Compound & Symmetry & Case & Functional & Remark & Result \\
\hline
AsSbSr3 & Pmmn, no. 59 & - & GGA-PBEsol & - & orientationally averaged effective hole mass (harmonic average) 0.808 m_e; GH 20.74 GPa; modulus of elasticity (Hill average) 51.97 GPa; isotropic Poisson ratio (VRH) 0.253; vL (polycrystal) 3.765 km/s \\
RhPdZnGa & P4mm & - & SevenNet-l3i5 (machine-learned potential) & - & GH 18.33 GPa; modulus of elasticity (Hill average) 52.91 GPa; single-crystal elastic constant C11 172.6 GPa; single-crystal elastic constant C12 166.0 GPa; single-crystal elastic constant C13 150.4 GPa; single-crystal elastic constant C33 153.2 GPa \\
AsGaInSb & P4mm, no. 99 & (110)-oriented surface, 10.8 Å film & r2SCAN+SOC & - & surface energy per unit area 0.20 J/m^2 \\
ZrGeO4 & I41/a & W substituting for Zr, 1 in 4 & r²SCAN & - & lattice constant a 4.857 Å; unit-cell edge length c 10.49 Å; atomic volume change ΔΩ/Ω0 -1.578 % \\
MoPtTaTi & I4/mmm, no. 139 & - & LDA & doubtful: it includes the strain energy of another functional's geometry & E_form -0.50 eV/atom \\
Hf2PtSe3Te3 & - & 2D sheet & optB86b-vdW & - & electron affinity (EA) 4.61 eV \\
GeHf2 & I4/mcm, no. 140 & Mn-for-Ge substitution, 1 in 8 & SCAN+rVV10 & - & average DOS within approximately ±0.4 eV of the Fermi level 0.638 states/eV per atom; DOS spin polarization near EF -3.95 %; total spin magnetic moment of the cell 3.695 μB; largest atomic spin magnetic moment 2.971 μB \\
Pt12Sc3Ta & P4/mmm, no. 123 & neutral O interstitial, 32-atom cell & r2SCAN-L & - & average DOS within approximately ±0.4 eV of the Fermi level 0.500 states/eV per atom \\